Simulation summary

With r2SCAN+rVV10, we obtain for the reaction HfCl4 → HfCl3* + Cl* at a full inhibitor layer of benzoic acid (bound by PhCOOH + OH* → C7H5O2* + H2O; 5.0 per nm²), less one molecule per cell, on non-crystalline HfO2 with 6.7 surface OH groups per square nanometer (surface cell area 1.19 nm²) (remark: one patch of a glass that a learned potential made) a d(Hf–O) of the reacting pair at the TS of 2.43 angstrom, a shorter reacting Cl-Hf distance at the transition state of 2.51 angstrom and a longer reacting Cl–Hf bond distance at the saddle point of 3.19 angstrom.

With r2SCAN+rVV10, we obtain for the reaction [C2H5O]* + Hf(NMe2)4 → NMe2* + [C2H5O]Hf(NMe2)3 (Hf(NMe2)4 = tetrakis(dimethylamido)hafnium) at a full inhibitor layer of ethanol (bound by EtOH + OH* → C2H5O* + H2O; 5.7 per nm²) on wurtzite CoO(0001) with 5.7 bridging OH per nm² (a model of cobalt's native oxide) (1.40 nm² cell) (remark: an unconfirmed saddle) a d(Hf–O) of the reacting pair at the TS of 3.62 angstrom, a d(N–Co) of the reacting pair at the TS of 3.03 angstrom and a d(Hf–N) of the reacting pair at the TS of 2.14 angstrom.